{"compound": "(001) Sc2Ge surface", "space_group": "P4/nmm, No. 129", "system": "22.3 Å thin film", "method": "r²SCAN", "vacuum work function [eV]": 3.0}
{"compound": "SiS2", "system": "Ga substituting for Si in a sheet, 4.17% Ga", "method": "GGA-PBEsol", "vacuum work function [eV]": 6.3}
{"compound": "(100) SrMgSi surface", "space_group": "Pnma, No. 62", "system": "11.6 Å thin film", "method": "DFT-LDA", "vacuum work function [eV]": 4.3}
{"compound": "(110) Ta4Rh surface", "space_group": "I4/m, No. 87", "system": "5.0 Å thin film", "method": "DFT-LDA", "vacuum work function [eV]": 3.7}
{"compound": "(100) LaIrPtSi2 surface", "space_group": "P4/nmm, No. 129", "system": "8.4 Å thin film", "method": "r²SCAN", "vacuum work function [eV]": 4.2}
{"compound": "(101) Pd3Al surface", "space_group": "I4/mcm, No. 140", "system": "4.4 Å thin film", "method": "GGA-PBEsol", "vacuum work function [eV]": 5.1}
{"compound": "MgAg2Cu", "system": "(110) film, about 11 Å thick, with Au for the outermost Ag", "method": "DFT-LDA", "vacuum work function [eV]": 4.3}
{"compound": "(100) CaAu2Si2 surface", "space_group": "I4/mmm, No. 139", "system": "10.8 Å thin film", "method": "HSE", "vacuum work function [eV]": 4.3}
{"compound": "TiPt5", "system": "slab cut parallel to the (100) plane, roughly 10 Å in thickness, outermost Pt sites occupied by Co", "method": "GGA-PBEsol", "remark": "doubtful", "vacuum work function [eV]": 4.4}
{"compound": "(110) Ti3Fe2Pd surface", "space_group": "P4/mmm, No. 123", "system": "6.1 Å thin film", "method": "HSE", "vacuum work function [eV]": 4.4}
{"compound": "Mg2Au3Bi", "space_group": "P4/mmm", "system": "(101) surface, 15.8 Å film", "method": "HSE", "vacuum work function [eV]": 3.9}
{"compound": "Sc3Ga4Ge2", "space_group": "P-62m", "system": "(10-10) surface, 5.9 Å film", "method": "DFT-LDA", "vacuum work function [eV]": 3.6}